Simulation summary

When wurtzite AlN with Zn on 16.7% of the cation sites and Hf on 16.7% of the cation sites ((0001) film at -3% biaxial strain, one quasi-random Al32Zn8Hf8N48 cell, uniform polarization reversal through the layered hexagonal structure) is calculated with r²SCAN+rVV10, the average displacement of the anions with respect to the cations is 1.297 angstrom and the path-averaged effective charge of an anion is -2.89 e.
We ran r²SCAN with HSE06 band edges on a Ni_{i} center in rhombohedral BaTiO3 (remark: a lower state may be missing; such peaks were too low in GaN) and found that its peak emission energy Eem for hole capture at charge +1 (if radiative) is 1.55 eV.
We ran rev-vdW-DF2 on the band of the bend of NH bonded to C and Hf (the lower in wavenumber of 2 such; one mode per cell) at the reacting site after the step O-HfCl3* + MeNH2 → O-HfCl2(NHMe)* + HCl (earlier: HfCl4 binds at O-H and loses Cl as HCl) on OH-terminated α-cristobalite SiO2(101) with 4.9 single Si-OH groups per nm² (1.6 nm² surface cell) (remark: such values missed their lab check in r2SCAN+rVV10; the product may have lower forms; less sure, as it couples to atoms that were held) and found that its harm. freq. is 539 cm⁻¹.
When a tetragonal P4mm KNbO3(001) ferroelectric capacitor with Fe(001) electrodes under short-circuit boundary conditions (film 17 cation planes thick, NbO2-terminated on both sides, bcc Fe strained to fit the film, abrupt interfaces and a single domain, plane 1 next to the interface P points away from) is calculated with r²SCAN+rVV10 (remark: not checked against measurements), the average cation Bader charge in cation layer 7 is 2.87 e, the average cation Bader charge in cation layer 8 is 0.83 e, the average cation Bader charge in cation layer 9 is 2.87 e, the average cation Bader charge in cation layer 10 is 0.83 e, the average cation Bader charge in cation layer 11 is 2.87 e and the average cation Bader charge in cation layer 12 is 0.83 e.
When the decomposition of AlH(CH3)2* to AlH(CH3)* + CH3* on PF3-covered Al/Ir-terminated IrAl(110) at 2.9 PF3/nm² (supercell area of 1.02 nm²) is calculated with harmonic transition-state theory on r²SCAN+rVV10//rev-vdW-DF2 (remark: the same calculation in rev-vdW-DF2 missed its lab check on clean surfaces' barriers; a bond is so stretched that an adsorbate may be little more than its pieces; the layer rearranges into a higher form than its reference, and a lower one may exist), the log10 kf(200 °C) in s⁻¹ is 9.3, the log10 kf(300 °C) in s⁻¹ is 9.9, the log10 kf(400 °C) in s⁻¹ is 10.3 and the log10 of the site-normalized backward rate constant in s⁻¹ at unit coverages, 300 °C is 5.4.
We ran HSE06 hybrid DFT on the Al_{Ge}–N_{Ge} complex in diamond-cubic Ge (at the measured lattice, charge -1, spin 1/2, about Cs symmetry, nucleus: Ge with 4 Ge at 2.45 Å, 6.2 Å from the atom with the most spin, mean of 2 alike) (remark: this charge is never the stable one; the isotropic part lacks core polarization) and found that its ⁷³Ge hyperfine principal value A1 (ordered by increasing magnitude) is -8.34 MHz, its ⁷³Ge A-tensor principal component (second largest in magnitude) is -8.60 MHz and its ⁷³Ge principal hyperfine coupling constant (largest in magnitude) is -11.7 MHz.
We ran r²SCAN+rVV10 on Mg-doped antipolar o-ZrO2 (Pbca), Mg on 3.12% of cation sites, 1.56% compensating and 1.56% uncompensated V_O as fractions of O sites (fully relaxed, single Zr31MgO62 SQS) and found that its effective coordination number of Mg is 5.9, its mean bond length of magnesium atoms is 2.129 angstrom, its effective coordination number of Zr is 6.6, its mean bond length of zirconium atoms is 2.144 angstrom, its effective coordination number of O is 3.4 and its mean bond length of oxygen atoms is 2.143 angstrom.
When a Ru monomer at a close-packed step on Ni(100) is calculated with RPBE (remark: the same calculation in r2SCAN+rVV10 missed its lab check on metal adatoms; one such structure, met by chance), the adsorption energy relative to the gas-phase atom after incorporation into or restructuring of the surface is -5.022 eV.
When a Be_{Hf} center in ordered Hf0.5Zr0.5O2 [P2_1, no. 4] (ordered phase of the alloy) is calculated with HSE06 hybrid DFT (remark: this charge state isn't settled), the d_min(Be–O), q = +4 is 1.59 angstrom, the Be displacement from the ideal lattice site, charge state +4 is 0.85 angstrom, the d_min(Be–O), q = +2 is 1.67 angstrom, the Be displacement from the ideal lattice site, charge state +2 is 0.75 angstrom, the d_min(Be–O), q = +1 is 1.59 angstrom and the Be displacement from the ideal lattice site, charge state +1 is 1.00 angstrom.
We ran HSE06 hybrid DFT on an O atom (bonded to 3 Hf at 2.03 to 2.16 Å; 2.5 Å from the defect's centre; 3.4 Å into the amorphous HfO2 from the SiO2/HfO2 interface nearest the channel's upper face) at an O vacancy (charge 0; 2.7 Å into the amorphous HfO2 from the SiO2/HfO2 interface nearest the channel's upper face) in a stack of HfO2/SiO2/Si(001) (remark: one small model of the interface) and found that its oxygen partial atomic charge (IAO scheme, ground state) is -0.73 e.
We ran RPBE//r²SCAN+rVV10 on SrO-ended tetragonal SrTiO3(001) after HBr adsorption at 5.0 per nm² on the bare surface (1.21 nm² supercell) (remark: a rebuilt layer, which a real surface needn't reach) and found that its modification-induced vacuum level shift, measured against the potential deep inside the slab is 2.85 eV.
When an MFM capacitor at V = 0 (film: Pca21 ZrO2 (001), both electrodes: TiN (111) with Ti termination) (8 cation planes thick, rock-salt TiN strained to fit the film, abrupt single-domain model, polarization counted from cubic fluorite, with 1/2 O added and 1/2 H added for each outermost cation at its top interface, polarized away from the top interface, planes counted from the interface that the polarization points away from) is calculated with r²SCAN+rVV10 (remark: not checked against measurements), the cation–anion polar displacement along the film normal in cation plane 1 is 0.24 angstrom, the cation–anion polar displacement along the film normal in cation plane 2 is 0.24 angstrom, the cation–anion polar displacement along the film normal in cation plane 3 is 0.26 angstrom, the cation–anion polar displacement along the film normal in cation plane 4 is 0.26 angstrom, the cation–anion polar displacement along the film normal in cation plane 5 is 0.26 angstrom and the cation–anion polar displacement along the film normal in cation plane 6 is 0.25 angstrom.
When the dissociation of adsorbed CH3OH into CH2OH* and H* on Ru(0001) bearing 1.3 2,4-dimethylpentadienyl per nm² (1.59 nm² cell, dmpd: 2,4-dimethylpentadienyl) is calculated with r²SCAN+rVV10//rev-vdW-DF2 (remark: the same calculation in rev-vdW-DF2 missed its lab check on clean surfaces' barriers; the clean surface's cell may differ in width), the transition-state destabilization relative to the clean surface, both energies referenced to the gas (positive = less stable) is 0.15 eV.
When polar orthorhombic (Pca21) HfO2 with Ba on 3.12% of the cation sites and W on 3.12% of the cation sites (stress-free, one quasi-random Hf30BaWO64 cell, lowest unconstrained path found for polarization reversal in 32 formula units) is calculated with DFT-LDA (remark: not checked against measurements), the ferroelectric switching barrier is 42.2 meV per formula unit.
When Fe diffusing by the vacancy mechanism in MoN [Pnma, no. 62] (replacing molybdenum, paired with a molybdenum vacancy, with b < c < a) is calculated with optB86b-vdW on r²SCAN geometries (remark: not checked against measurements; the perfect host can distort, which makes this less sure), the Eb(solute–vacancy), with Eb > 0 for attraction is -0.05 eV.
When an As vacancy near the interface of HfO2 on Ga-terminated GaAs(001) (1.8 Å into the GaAs from interface 1, the upper cation-terminated (001) face of GaAs against HfO2, at a site bonded to 4 Ga) is calculated with TASK (remark: one site in one model; one charge is only metastable; the defect moves or rebonds away from this site; not converged with the cell's size; the same calculation in HSE06 missed its lab check), the ε(-3/-4) − E_VBM, GaAs is 2.63 eV.
We ran rev-vdW-DF2 on a single Ru adatom on Si(100)-(2×1), with one OH and one H on each dimer, and every OH on the same side of the row (including any reaction with the surface) (remark: the same calculation in r2SCAN+rVV10 missed its lab check; may include a change of the surface itself; an atom lies within the surface; it reacts with the surface, and a lower structure may well be missing) and found that its E_bind vs. free atom (> 0 if bound) is 6.17 eV.
When an O atom (bonded to 1 Ga and 2 Zn; 2.80 Å from the defect) at an O vacancy holding two H (charge 0; as two H on metals; the missing O was bonded to 4 Zn; nearest metals Zn at 1.8 Å, Zn at 2.1 Å, Zn at 2.4 Å, Zn at 2.8 Å and Ga at 3.4 Å) in a-In–Ga–Zn–O with cation ratio In:Ga:Zn = 1:3:6 is calculated with LAK on r²SCAN geometries (remark: such values missed their lab check; a learned potential made the glass), the C_Q(¹⁷O) is 3.26 MHz.
When the reaction Li* + F* + NH3(g) → Li(NH2)* + HF(g) at a top Li atom (originally bonded to 5 F) on (100) facet of LiF (1.18 nm² supercell) is calculated with rev-vdW-DF2//r²SCAN+rVV10 (remark: not checked against measurements), the reaction energy of the ligand's uptake is 2.29 eV.
When a RuAl(001)/KNbO3(001)/RuAl(001) capacitor (P4mm film, Ru-terminated electrodes) under short-circuit boundary conditions (16 cation planes, NbO2/KO terminated (bottom/top), CsCl-type RuAl electrodes strained to the film, abrupt monodomain model, P pointing away from the top interface) is calculated with r²SCAN+rVV10 (remark: not checked against measurements; the electrode is strained by up to 5.8%; sensitive to the k-mesh; carriers spilled into the film in r2SCAN+rVV10, so barriers and fields reflect a pinned band edge, not the interface), the electric displacement field at the center of the film is 31.2 μC/cm2.
When a single B atom adsorbed on clean WC(0001) with W as the outermost layer is calculated with r²SCAN+rVV10 (remark: this method missed its lab check on barriers), the surface migration energy by the hopping mechanism, easiest direction is 0.187 eV.
When a 3-atom platinum nucleus on the clean NiAl(110) surface (energetically best arrangement flat on the substrate) is calculated with r²SCAN+rVV10, the shortest Pt-Pt bond length in the cluster is 2.64 angstrom, the shortest distance to a surface Al atom is 2.37 angstrom, the total Bader charge of the cluster is -3.19 e, the net spin magnetisation of the cluster by Hirshfeld partitioning is 0.0 μB and the cluster–substrate binding energy excluding the relaxation of the detached cluster (positive = bound) is 12.24 eV.
When the reaction Al* + N2H4(g) → Al(N2H4)* at a top Al atom (originally bonded to 3 F and 3 O) on (0001) surface of fluorinated α-Al2O3, 10.2 F atoms/nm² (on a reconstructed surface, cell area 1.37 nm²) is calculated with HSE06-D3(BJ)//r²SCAN+rVV10 (remark: not checked against measurements; the surface has many rebuilt forms, and lower ones may exist), the reaction energy of the ligand's uptake is -2.67 eV.
When cubic SrTiO3 (Pm-3m) with Y/(Y+Sr) = 6.25% (1.0×10²¹ cm⁻³) (periodic charge-neutral doping, pristine r2SCAN lattice constants, SOC not included) is calculated with LAK on r²SCAN geometries (remark: the same calculation in HSE06 missed its lab check; forms that distort the whole host were lower), the calculated change in the gap between the host-like VBM and CBM on doping is 0.104 eV.